First-principles data

[HSE06] hexagonal Sn₃Sb₄ (space group P6₃/m, no. 176): calculated band gap = 0.00 eV
[PET-OMat-S (machine-learned potential)] trigonal W₃Mo₅N₈ (space group P3̄m1, no. 164), -2% uniaxial strain along [1-100]: energy difference ΔE with respect to the unstrained lattice = 6.448 meV atom⁻¹, uniaxial stress (+ tensile, − compressive) = -9.886 GPa
[PBE] orthorhombic GeZr₃O₈ (space group C222, no. 21) (remark: without LO-TO splitting): top zone-centre optical mode = 785 cm^-1
[GFN1-xTB (tight binding)] trigonal B₃SbN₂As₂ (space group P3m1, no. 156): lowest ω_opt(Γ) (< 0 if imaginary) = 48.69 cm^-1